With r2SCAN, we obtain for LaIr₂Zn₂ intermetallic (No. 139) a density ρ of 11.73 g/cm³, an average nearest-neighbor distance of 2.619 Å, a lattice parameter a of 4.451 Å, a c lattice constant of 9.346 Å and a mean distance between the zinc site and the 5 closest atoms of 2.480 Å.